Calculated properties

Li2TaNbO6 (space group R3), R3 order with 77% unlike pairs by GGA-PBE (remark: doubtful: it includes the strain energy of another functional's geometry) => energy difference ΔE with respect to the R3 arrangement having 100% dissimilar-atom pairs 52.13 meV per atom
YGaAl2O6 (space group No. 155), R3 configuration, 25% heteroatomic pairs by GGA-PBEsol (remark: doubtful: it includes the strain energy of another functional's geometry) => energy difference ΔE with respect to the R3 arrangement having 100% dissimilar-atom pairs 74.95 meV per atom